Task: estimate the r²SCAN+rVV10 result for the reaction N-H* + SiPh(OMe)3 → N-SiPh(OMe)2* + MeOH (first ligand exchange) on β-Si3N4(0001) with 6.0 NH2 and 6.0 NH per nm² (1.50 nm² cell).
Answer: Bader charge on the reacting N atom in the transition state -1.88 e, Bader charge on the reacting H atom in the transition state 0.54 e, Bader charge on the reacting Si atom in the transition state 3.18 e and Bader charge on the reacting O atom in the transition state -1.24 e

Q: What does r²SCAN+rVV10 give for the reaction aniline → NHPh* + H* (by N-H scission) on bare Ru(10-10) surface (0.92 nm² supercell) (remark: r2SCAN+rVV10's magnetism here may be an artefact)?
A: The Bader charge on the reacting N atom in the transition state is -1.14 e and the Bader charge on the reacting H atom in the transition state is 0.07 e.

Q: What does r²SCAN+rVV10 give for the reaction NH3(g) → NH2* + H* (dissociative adsorption; NH2 goes to the Ga rest atom and H to the Ga adatom) at an adatom and the nearest rest atom (bare Ga and bare Ga) on clean GaN(0001)-(2×2) with Ga adatoms (1.05 nm² surface cell)?
A: The Bader charge on the reacting N atom in the transition state is -1.23 e and the Bader charge on the reacting H atom in the transition state is -0.10 e.

Task: estimate the r²SCAN+rVV10 result for the reaction AcOH → C2H3O2* + H* (AcOH = acetic acid) on AlN(0001) with every outermost Al atom capped, 75% by NH2 and 25% by NH3 (1.00 nm² supercell) (remark: the polar slab has an unscreened field).
Answer: Bader charge on the reacting N atom in the transition state -1.53 e, Bader charge on the reacting O atom in the transition state -1.25 e and Bader charge on the reacting H atom in the transition state 0.59 e

Task: estimate the r²SCAN+rVV10 result for the reaction aniline → NHPh* + H* (by N-H scission) on bare Co(0001) surface (0.84 nm² supercell).
Answer: Bader charge on the reacting N atom in the transition state -1.11 e and Bader charge on the reacting H atom in the transition state -0.02 e

Q: What does r²SCAN+rVV10 give for the reaction C6H6N* + H2 → aniline + H* at a full inhibitor layer of aniline (bound by aniline → C6H6N* + ½ H2; 2.0 per nm²) on bare W(110) (1.48 nm² cell) (remark: the saddle covers only part of the step)?
A: The Bader charge on the reacting N atom in the transition state is -1.18 e.

Task: estimate the r²SCAN+rVV10 result for the reaction [C6H4N3]* + Ru(tmm)(CO)3 → [C6H4N3]Ru(tmm)(CO)2* + CO (Ru(tmm)(CO)3 = tricarbonyl(trimethylenemethane)ruthenium) at a full inhibitor layer of benzotriazole (bound by benzotriazole + OH* → C6H4N3* + H2O; 2.1 per nm²), less one molecule per cell, on amorphous SiO2 surface bearing 4.1 OH groups per nm² (1.45 nm² supercell) (remark: an unconfirmed saddle; one patch of a glass that a learned potential made; the reference layer relaxed to a lower form; the slab has a lower form).
Answer: Bader charge on the reacting N atom in the transition state -0.66 e, Bader charge on the reacting Ru atom in the transition state 0.86 e and Bader charge on the reacting C atom in the transition state 1.14 e

Task: estimate the r²SCAN+rVV10 result for the reaction [C6H6N]* + W(CO)6 → [C6H6N]W(CO)5* + CO at a full inhibitor layer of aniline (bound by aniline + OH* → C6H6N* + H2O; 4.5 per nm²), less one molecule per cell, on amorphous Al2O3 surface bearing 7.2 OH groups per nm² (1.11 nm² supercell) (remark: one patch of a glass that a learned potential made; the slab has a lower form).
Answer: Bader charge on the reacting N atom in the transition state -1.48 e, Bader charge on the reacting W atom in the transition state 1.65 e and Bader charge on the reacting C atom in the transition state 1.08 e

Q: What does r²SCAN+rVV10 give for the reaction Mo(NMe2)4 → Mo(NMe2)3* + NMe2* (Mo(NMe2)4 = tetrakis(dimethylamido)molybdenum) at a full inhibitor layer of acetic acid (bound by AcOH → C2H3O* + O* + ½ H2; 3.9 per nm²), less one molecule per cell, on bare Mo(110) surface (1.54 nm² supercell)?
A: The Bader charge on the reacting N atom in the transition state is -1.17 e.

Task: estimate the r²SCAN+rVV10 result for the reaction [C6H5N]H* + Ru(EtCp)2 → [C6H5N]Ru(EtCp)* + EtCpH (Ru(EtCp)2 = bis(ethylcyclopentadienyl)ruthenium) at a full inhibitor layer of aniline (bound by aniline + OH* → C6H6N* + H2O; 4.2 per nm²), less one molecule per cell, on amorphous HfO2 with 6.7 OH per nm² (1.19 nm² cell) (remark: one patch of a glass that a learned potential made).
Answer: Bader charge on the reacting N atom in the transition state -1.29 e, Bader charge on the reacting H atom in the transition state 0.30 e, Bader charge on the reacting Ru atom in the transition state 0.77 e and Bader charge on the reacting C atom in the transition state -0.16 e

Task: estimate the r²SCAN+rVV10 result for the etch step *Ti + *NH2 + HF(g) → *Ti-F + NH3(g) (HF turning NH2 into NH3; once the site has reacted with 1 HF) on TiN(111), with a full layer of NH in the places of the next N (0.93 nm² surface cell).
Answer: Bader charge on the reacting N atom in the transition state -1.44 e, Bader charge on the reacting F atom in the transition state -0.78 e and Bader charge on the reacting H atom in the transition state 0.69 e